{"compound": "cubic yttria", "system": "Bi(Y) defect, q = +1, S = 1/2, 6-fold coordinated Y site with a mean O–Y distance of 2.28 Å, approximate S6 symmetry", "method": "PBEsol on HSE06 geometries", "remark": "this charge is never the stable one", "integrated spin density summed over all Bi sites [electrons]": 0.17, "integrated spin density summed over all O sites [electrons]": 0.79, "integrated spin density summed over all Y sites [electrons]": 0.04}